Calculated properties

Crystal  Symmetry  Theory  Atomic volume [Å³ per atom]
RuSbAs  #31  MS1  19